HSE run on O vacancy in the vicinity of the a-InGaZnO4/a-SiO2 interface, distance from interface 2 into the amorphous InGaZnO4: 3.1 Å (remark: one site in one model; a metastable level; the glass itself may hold the carrier; a lower structure may be missing; this method missed its lab check) finished: (+2/+1) charge transition level above the a-InGaZnO4 VBM = 2.44 eV
TASK run on an O vacancy with added NH near the interface of amorphous Al2O3 on amorphous InGaZnO4, 0.2 Å into the amorphous InGaZnO4 from interface 1 (remark: one site in one model; one charge is only metastable; the glass itself may hold the carrier; the same calculation in HSE06 missed its lab check) finished: (+1/0) charge transition level above the a-InGaZnO4 VBM = -0.10 eV